Relaxed structures from a DFT study of the reaction Rh(CO)* → Rh* + CO* on Si-terminated MnP-type RhSi(011) (axes b < a < c) precovered with 2.5 Cl per nm²

They can include metastable forms and reference structures, such as a clean host or a free molecule. Learned potentials proposed many of the starting structures, and made any amorphous part.

A slab (Cl4Rh48Si48), relaxed in rev-vdW-DF2 with the first 48 atoms held:
100
Lattice="13.2151 0 0 -5.5688 11.9845 0 0 0 22.5" pbc="T T F"
Si 12.645 1.027 6
Si 5.431 1.414 6
Si 7.949 4.023 6
Si 0.735 4.41 6
Si 3.253 7.019 6
Si 9.255 7.406 6
Si -1.443 10.016 6
Si 4.559 10.403 6
Rh 10.353 0.718 6.726
Rh 1.421 2.201 6.726
Rh 5.657 3.714 6.726
Rh 9.94 5.197 6.726
Rh 0.961 6.71 6.726
Rh 5.244 8.194 6.726
Rh -3.735 9.707 6.726
Rh 0.548 11.19 6.726
Rh 3.475 0.243 6.992
Rh 7.711 1.756 6.992
Rh -1.221 3.239 6.992
Rh 3.015 4.752 6.992
Rh 7.298 6.235 6.992
Rh -1.681 7.748 6.992
Rh 2.602 9.231 6.992
Rh 6.838 10.744 6.992
Si 3.701 2.543 7.718
Si 9.702 2.93 7.718
Si -0.995 5.539 7.718
Si 5.006 5.926 7.718
Si 7.524 8.535 7.718
Si 0.31 8.922 7.718
Si 2.828 11.531 7.718
Si -4.386 11.918 7.718
Si 0.161 2.173 8.795
Si 6.162 2.559 8.795
Si 8.68 5.169 8.795
Si 1.466 5.556 8.795
Si 3.984 8.165 8.795
Si -3.23 8.552 8.795
Si -0.712 11.161 8.795
Si 5.289 11.548 8.795
Rh 6.848 0.35 9.521
Rh 11.084 1.863 9.521
Rh 2.152 3.346 9.521
Rh 6.388 4.859 9.521
Rh -2.544 6.343 9.521
Rh 1.692 7.856 9.521
Rh 5.975 9.339 9.521
Rh -3.004 10.852 9.521
Rh 4.228 1.395 9.715
Rh 8.434 2.922 9.72
Rh -0.467 4.387 9.71
Rh 3.742 5.919 9.728
Rh 8.057 7.383 9.719
Rh -0.955 8.922 9.715
Rh 3.359 10.382 9.725
Rh 7.56 11.916 9.708
Si 9.131 0.714 10.479
Si 1.927 1.076 10.466
Si 4.426 3.701 10.486
Si 10.456 4.074 10.474
Si -0.277 6.7 10.467
Si 5.763 7.083 10.48
Si 8.244 9.704 10.47
Si 1.057 10.071 10.48
Si 5.621 0.473 11.667
Si 11.667 0.819 11.702
Si 0.911 3.452 11.672
Si 7.003 3.784 11.668
Si 9.473 6.415 11.712
Si 2.302 6.779 11.678
Si 4.792 9.423 11.708
Si -2.425 9.807 11.712
Rh 3.317 0.179 12.203
Rh 7.728 1.568 12.23
Rh -1.392 3.179 12.204
Rh 7.132 6.162 12.22
Rh -1.685 7.582 12.196
Rh 2.44 9.151 12.24
Rh 6.86 10.575 12.198
Rh 3.01 4.563 12.252
Rh 9.228 4.136 12.444
Rh 8.824 8.607 12.43
Rh 0.704 1.145 12.46
Rh 5.018 2.65 12.509
Rh 0.295 5.626 12.468
Rh 4.535 7.154 12.459
Rh -0.158 10.163 12.492
Rh 4.151 11.612 12.452
Si 2.699 2.312 13.048
Si 0.516 7.934 13.037
Si 1.854 11.337 13.043
Si 5.25 4.963 13.055
Si 9.942 1.954 13.271
Si -1.988 5.314 13.271
Si 6.559 8.343 13.259
Si -4.18 10.923 13.264
Cl 10.175 1.754 15.331
Cl -2.24 5.565 15.323
Cl 6.283 8.473 15.32
Cl -3.87 10.807 15.321
